Ti2GaN [#166] was studied in DFT-r2SCAN, where its near-Fermi-level density of states (DOS, window half-width ≈ 0.2 eV) equals 0.418 states/eV per atom, its ⟨vF⟩ equals 3.376 10⁵ m/s, its Drude plasma energy ħω_p averaged over directions equals 3.789 eV, its in-plane Drude plasma frequency equals 3.801 eV, its ħω_p,c equals 3.765 eV and its orientation-averaged ρλ product equals 15.34 10⁻¹⁶ Ω m².
TiIrCu [#63] was studied in DFT-r2SCAN, where its near-Fermi-level density of states (DOS, window half-width ≈ 0.2 eV) equals 0.687 states/eV per atom.
Sr2PdAuN [#123] was studied in DFT-PBEsol, where its near-Fermi-level density of states (DOS, window half-width ≈ 0.2 eV) equals 0.281 states/eV per atom, its G_VRH equals 35.34 GPa, its VRH-averaged elastic modulus E equals 90.37 GPa, its C11 equals 113.4 GPa, its C12 equals 25.71 GPa and its C13 equals 38.49 GPa.
Within DFT-PBEsol, A15 Mo3Ir (under 2.5 GPa) is found to have a near-Fermi-level density of states (DOS, window half-width ≈ 0.2 eV) of 1.095 states/eV per atom.
Ni5Al4Si [#123] was studied in DFT-r2SCAN, where its near-Fermi-level density of states (DOS, window half-width ≈ 0.2 eV) equals 0.375 states/eV per atom.
Au was studied in DFT-r2SCAN, where its near-Fermi-level density of states (DOS, window half-width ≈ 0.2 eV) equals 0.270 states/eV per atom, its ⟨vF⟩ equals 14.26 10⁵ m/s, its Drude plasma energy ħω_p averaged over directions equals 9.140 eV and its orientation-averaged ρλ product equals 8.512 10⁻¹⁶ Ω m². As measured, it has a plasma energy of 9.1 eV (Drude plasma energy).
Ta2Ni [#69] was studied in vdW-DF3-opt1, where its near-Fermi-level density of states (DOS, window half-width ≈ 0.2 eV) equals 0.828 states/eV per atom and its ⟨vF⟩ equals 4.230 10⁵ m/s.
Zr4ZnGa [#97] was studied in DFT-HSE06, where its near-Fermi-level density of states (DOS, window half-width ≈ 0.2 eV) equals 0.601 states/eV per atom.
ScNiZn4 [P-6m2] was studied in DFT-r2SCAN, where its near-Fermi-level density of states (DOS, window half-width ≈ 0.2 eV) equals 0.480 states/eV per atom, its Drude plasma energy ħω_p averaged over directions equals 4.244 eV, its in-plane Drude plasma frequency equals 3.763 eV, its ħω_p,c equals 5.072 eV, its orientation-averaged ρλ product equals 13.92 10⁻¹⁶ Ω m² and its (ρλ)_ab equals 16.22 10⁻¹⁶ Ω m².
Within DFT-HSE06, PdSe2F [#20] (+2% uniaxial strain parallel to [100]) is found to have a near-Fermi-level density of states (DOS, window half-width ≈ 0.2 eV) of 0.331 states/eV per atom, an elastic strain energy of 0.846 meV per atom and a uniaxial stress σ (positive in tension) of 0.738 GPa.
ZrSeTe [#12] (+1.6% uniaxial strain parallel to [100]) was studied in vdW-DF-cx, where its near-Fermi-level density of states (DOS, window half-width ≈ 0.2 eV) equals 0.146 states/eV per atom.
Within GAM, HfPtCuZn [#216] is found to have a near-Fermi-level density of states (DOS, window half-width ≈ 0.2 eV) of 0.588 states/eV per atom and a ⟨vF⟩ of 4.519 10⁵ m/s.
Within rVV10, TaN2F4 [#2] (constrained to the VN2F4 lattice) is found to have a near-Fermi-level density of states (DOS, window half-width ≈ 0.2 eV) of 0.067 states/eV per atom.
TiNbAgAl5 [#123] (constrained to the TiNbCuAl5 lattice) was studied in r²SCAN+rVV10, where its near-Fermi-level density of states (DOS, window half-width ≈ 0.2 eV) equals 0.690 states/eV per atom.
Pd3Rh [Pm-3m] (on the lattice of Pd3Ag) was studied in DFT-r2SCAN, where its near-Fermi-level density of states (DOS, window half-width ≈ 0.2 eV) equals 1.899 states/eV per atom, its Drude plasma energy ħω_p averaged over directions equals 7.041 eV and its orientation-averaged ρλ product equals 4.542 10⁻¹⁶ Ω m².
Within DFT-PBEsol, Ta6NiPt3 [#38] ((100)-plane biaxial strain: +1.5%, cell clamped out of plane) is found to have a near-Fermi-level density of states (DOS, window half-width ≈ 0.2 eV) of 0.801 states/eV per atom, an elastic strain energy of 11.97 meV per atom and an average in-plane stress (σxx + σyy)/2 (tensile > 0) of 7.452 GPa.
Within MS0, K2TiNbO6 [#225] is found to have a near-Fermi-level density of states (DOS, window half-width ≈ 0.2 eV) of 0.473 states/eV per atom.
Sn7C [#6] was studied in optB88-vdW, where its near-Fermi-level density of states (DOS, window half-width ≈ 0.2 eV) equals 0.243 states/eV per atom.
Au3Cu [#139] (-2.4% biaxial strain parallel to (100)) was studied in r²SCAN+D4, where its near-Fermi-level density of states (DOS, window half-width ≈ 0.2 eV) equals 0.275 states/eV per atom, its ⟨vF⟩ equals 11.61 10⁵ m/s, its elastic strain energy equals 3.296 meV per atom and its average in-plane stress (σxx + σyy)/2 (tensile > 0) equals -1.812 GPa.
Within v2-sregTM, ZrSi2CGe2 [#44] is found to have a near-Fermi-level density of states (DOS, window half-width ≈ 0.2 eV) of 0.321 states/eV per atom.
Within WC+SOC, D022 NbPd3 [I4/mmm] is found to have a near-Fermi-level density of states (DOS, window half-width ≈ 0.2 eV) of 0.483 states/eV per atom and a ⟨vF⟩ of 4.451 10⁵ m/s.
Within DFT-r2SCAN, MgSc2Al [#225] is found to have a near-Fermi-level density of states (DOS, window half-width ≈ 0.2 eV) of 0.594 states/eV per atom, a ⟨vF⟩ of 3.662 10⁵ m/s, a Drude plasma energy ħω_p averaged over directions of 3.299 eV and an orientation-averaged ρλ product of 17.55 10⁻¹⁶ Ω m².
Within LAK, Pt2InSn [#123] (constrained to the Rh2InSn lattice) is found to have a near-Fermi-level density of states (DOS, window half-width ≈ 0.2 eV) of 0.293 states/eV per atom and a ⟨vF⟩ of 9.548 10⁵ m/s.
VTi2SiC4 [#156] (constrained to the WTi2SiC4 lattice) was studied in DFT-r2SCAN, where its near-Fermi-level density of states (DOS, window half-width ≈ 0.2 eV) equals 0.417 states/eV per atom.